Simulation summary

Formula & Symmetry & System & Functional & Remark & Work function Φ [eV] \\
\hline
orthorhombic Ru2V3W & Cmmm & (010)-oriented surface, d_slab = 12.7 Å & HSEsol & - & 4.99 \\
monoclinic AgGa2Pd8 & C2/m & (110)-oriented surface, d_slab = 7.6 Å & LDA & - & 4.92 \\
AlOs & - & (110)-oriented film, thickness ≈ 11 Å, Ru substituted for the outermost Os & WC & - & 4.80 \\
tetragonal Pt4Ta & I4/m & (101)-oriented surface, d_slab = 13.3 Å & LDA & - & 5.45 \\
hexagonal C12Ca & P6/mmm & 2D slab, thickness of 2 layers & vdW-DF-C09 & - & 3.78 \\
orthorhombic NiScSn & Pnma & (100)-oriented surface, d_slab = 6.6 Å & PBEsol & doubtful: this method may have relaxed the cell to another structure than the given one & 4.19 \\
Y3Al & Pm-3m & (111) surface, 8.2 Å film & LDA & - & 3.65 \\
I2PdTe & - & S-for-I substitution (2-fold site) in a sheet, with 25% sulfur & rSCAN & doubtful & 6.26 \\
rhombohedral As2In5P3 & R-3m & (11-20)-oriented surface, d_slab = 7.8 Å & r²SCAN & - & 4.86 \\
trigonal AlCu4 & P-3m1 & (0001)-oriented surface, d_slab = 20.3 Å & HSE06 & doubtful & 4.88 \\
tetragonal C4Ta2WZr & I-4m2 & (100)-oriented surface, d_slab = 8.9 Å & r²SCAN & - & 3.42 \\
monoclinic IrSe4Sn & C2/m & 2D slab, thickness of 4 layers & r2SCAN+D3(BJ)-ATM & - & 5.95 \\
Zn7Al & I4/mmm & (100) surface, 7.7 Å film & r2SCAN+D3(BJ) & - & 4.52 \\
tetragonal C4Mo3Ta3 & P4mm & (110)-oriented surface, d_slab = 8.8 Å & HSE06 & - & 3.84 \\
monoclinic In2Te & C2/m & (110)-oriented surface, d_slab = 12.4 Å & r²SCAN & - & 4.24 \\
monoclinic Fe3Si4 & C2/m & (010)-oriented surface, d_slab = 9.0 Å & r2SCAN+rVV10 & - & 4.68 \\
NiPt2W & - & (100)-oriented film, thickness ≈ 10 Å, indexed as {110} in the underlying tetragonal cell & HSE06 & - & 5.38 \\
NbMoSi & Pnma & (001) surface, 4.0 Å film & HSE12s & - & 4.39 \\
tetragonal In4SbSe3 & I4/mmm & (100)-oriented surface, d_slab = 14.7 Å & HSE06 & - & 4.19 \\
tetragonal Ir4Ti4Zr5 & I4/m & (101)-oriented surface, d_slab = 7.9 Å & HSE06 & - & 3.67 \\
tetragonal CrTi2 & I4/mmm & (101)-oriented surface, d_slab = 14.5 Å & LDA & - & 3.46 \\
orthorhombic B2Ir3 & Fdd2 & (010)-oriented surface, d_slab = 12.0 Å & HSE06 & - & 5.17 \\
YNi4Sb2 & P42/mnm & (100) surface, 11.1 Å film & HSE06 & - & 4.17 \\
FePtCu2 & P4mm & (110) surface, 9.5 Å film & HSE06 & - & 4.62 \\